Simulation summary

| formula | space group | method | remark | result |
|---|---|---|---|---|
| (11-20) TiFeBiSrO₆ surface | R3 | DFT (r2SCAN) | with the H2O split | adsorption energy of H2O on a metal or metalloid ion -2.25 eV |
| BaSiP₂ | I-42d | r2SCAN+rVV10 | - | shear modulus 33 GPa; Young's modulus 83 GPa |